First-principles data

Task: estimate the transition-state theory on optB88-vdW//r2SCAN+rVV10 result for the reaction N-H* + MoF6 → N-MoF5* + HF on (111) face of TiN with a complete NH adlayer in the bulk-continuation nitrogen sites (0.93 nm² supercell, gas pressure 10 Pa) (remark: not checked against measurements).
Answer: Arrhenius activation energy of desorption of the gaseous product (250 °C) 0.48 eV and log10 of the rate constant of desorption of the gaseous product in s⁻¹ (250 °C) 10.8

Task: estimate the optB88-vdW//r2SCAN+rVV10 result for the reaction O-H* + Ru(EtCp)2 → O-Ru(EtCp)* + EtCpH (Ru(EtCp)2 = bis(ethylcyclopentadienyl)ruthenium) at a full inhibitor layer of aniline (bound by aniline + OH* → C6H6N* + H2O; 4.6 per nm²), less one molecule per cell, on hydroxylated monoclinic HfO2(-111), with 2.3 terminal OH and 2.3 bridging OH per nm² (1.31 nm² cell) (remark: not checked against measurements; from a constrained structure, not a true saddle).
Answer: transition-state energy (relative to the separated reactants) 5.43 eV, activation barrier (from the adsorbed state) 6.46 eV and shift of the transition-state energy by the inhibitor (inhibited less uninhibited surface, each at its best site) 4.69 eV

Q: What does transition-state theory on rev-vdW-DF2//r2SCAN+rVV10 give for the reaction HfCp(OMe)3 → Hf(C5H5)(OMe)2* + OMe* (HfCp(OMe)3 = (cyclopentadienyl)trimethoxohafnium) at a full inhibitor layer of butanethiol (bound by BuSH → C4H9S* + ½ H2; 6.1 per nm²) on clean copper (111) surface (1.48 nm² supercell, gas pressure 10 Pa) (remark: not checked against measurements; a surface atom is drawn up, over an unknown barrier; from a constrained structure, not a true saddle; with estimated vibrations)?
A: The log10 of the rate constant of the reaction from the adsorbed state in s⁻¹ (250 °C) is -27.8.

Q: What does r2SCAN+rVV10 give for tetrakis(dimethylamido)molybdenum adsorbed on a full inhibitor layer of bis(dimethylamino)dimethylsilane (bound by SiMe2(NMe2)2 + H* → SiC4H12N* + C2H7N; 2.1 per nm²), less one molecule per cell, on amorphous SiO2 film surface with an areal OH density of 4.1/nm² (lateral cell area: 1.45 nm²) (remark: not checked against measurements; one patch of a glass that a learned potential made; the reference layer relaxed to a lower form; the slab has a lower form)?
A: The molecular adsorption energy (negative if bound) is -0.69 eV.

Q: What does r2SCAN+rVV10 give for the reaction RuCpEt(CO)2 → C9H9O2Ru* + H* (by C-H scission, on the surface's metal atoms; RuCpEt(CO)2 = dicarbonyl(cyclopentadienyl)(ethyl)ruthenium) on distorted cubic TaN(100), bare (lateral cell area: 1.54 nm²) (remark: a structure isn't fully relaxed; the ideal slab's distortion is peculiar to this cell)?
A: The Bader charge of the reacting Ta atom at the transition state is 1.97 e, the Bader charge of the reacting C atom at the transition state is -0.46 e and the Bader charge of the reacting H atom at the transition state is -0.18 e.

Q: What does transition-state theory on rev-vdW-DF2//r2SCAN+rVV10 give for the reaction [C5H6O2]H* + HfCpCl3 → [C5H6O2]Hf(C5H5)Cl2* + HCl (HfCpCl3 = trichloro(cyclopentadienyl)hafnium) at a full inhibitor layer of acetylacetone (enol) (bound by Hacac → C5H7O2* + ½ H2; 2.5 per nm²) on clean ruthenium (0001) surface (1.57 nm² supercell, gas pressure 10 Pa) (remark: not checked against measurements; from a constrained structure, not a true saddle; the products lie above the transition state; with estimated vibrations)?
A: The log10 of the net rate per site in s⁻¹, ignoring competing reactions (350 °C) is -2.6.

Q: What does rev-vdW-DF2//r2SCAN+rVV10 give for the reaction O-[C8H11O2Si]* + MoO2Cl2 → O-MoO2Cl* + [C8H11O2Si]Cl at a full inhibitor layer of trimethoxy(phenyl)silane (bound by SiPh(OMe)3 + H* → SiC8H11O2* + CH4O; 1.8 per nm²), less one molecule per cell, on amorphous Al2O3 film surface with an areal OH density of 7.2/nm² (lateral cell area: 1.11 nm²) (remark: not checked against measurements; one patch of a glass that a learned potential made; the slab has a lower form)?
A: The reaction energy (from the separated reactants to the adsorbed products) is -0.36 eV.

Q: What does HSE06-D3(BJ)//r2SCAN+rVV10 give for the reaction Si-H* + Ru(dmbd)(CO)3 → Si-Ru(CO)3(dmbd·H)* (Ru(dmbd)(CO)3 = tricarbonyl(2,3-dimethylbutadiene)ruthenium) on (110) face of silicon in which every outermost atom carries one hydrogen atom (lateral cell area: 1.25 nm²) (remark: r2SCAN+rVV10 missed its lab check on barriers)?
A: The activation barrier (from the adsorbed state) is 1.38 eV and the transition-state energy (relative to the separated reactants) is 0.84 eV.

Task: estimate the rev-vdW-DF2//r2SCAN+rVV10 result for MoO2Cl2 adsorbed on a full inhibitor layer of pyridine (bound by pyridine → C5H4N* + H*; 2.0 per nm²), less one molecule per cell, on amorphous MoO3 with 4.1 OH per nm² (a model of molybdenum's native oxide) (1.46 nm² cell) (remark: not checked against measurements; a better pose may have been missed; its electronic state is in doubt; one patch of a glass that a learned potential made).
Answer: molecular adsorption energy (negative if bound) -1.00 eV

Task: estimate the RPBE//r2SCAN+rVV10 result for H2O adsorbed on a full inhibitor layer of butanethiol (bound by BuSH + OH* → C4H9S* + H2O; 3.8 per nm²) on disordered RuO2 layer on Ru(0001), with 3.8 OH per nm² (a model of ruthenium's native oxide) (1.57 nm² cell) (remark: r2SCAN+rVV10 missed its lab check on layers' densities and losses; its electronic state is in doubt; one patch of a glass that a learned potential made).
Answer: molecular adsorption energy (negative if bound) 0.09 eV

Task: estimate the optB88-vdW//r2SCAN+rVV10 result for the reaction CoCp(CO)2 → C7H4CoO2* + H* (by C-H scission; CoCp(CO)2 = dicarbonyl(cyclopentadienyl)cobalt) on bare Mo(110) (1.12 nm² cell) (remark: r2SCAN+rVV10 missed its lab check on barriers; a structure isn't fully relaxed; the adsorbed molecule has a nearly broken bond).
Answer: activation barrier (from the adsorbed state) 0.78 eV

Task: estimate the transition-state theory on optB88-vdW//r2SCAN+rVV10 result for the reaction [C4H9S]* + ZrCp(NMe2)3 → NMe2* + [C4H9S]Zr(C5H5)(NMe2)2 (ZrCp(NMe2)3 = (cyclopentadienyl)tris(dimethylamido)zirconium) at a full inhibitor layer of butanethiol (bound by BuSH → C4H9S* + ½ H2; 6.1 per nm²) on bare W(110) (1.48 nm² cell, gas at 10 Pa) (remark: not checked against measurements; an inhibitor lifts off the surface, over an unknown barrier; from a constrained structure, not a true saddle; the final products' energy is unknown; with estimated vibrations).
Answer: log10 of the net rate per site in s⁻¹, ignoring competing reactions (150 °C) -101.0, log10 of the net rate per site in s⁻¹, ignoring competing reactions (250 °C) -83.1 and log10 of the net rate per site in s⁻¹, ignoring competing reactions (350 °C) -70.9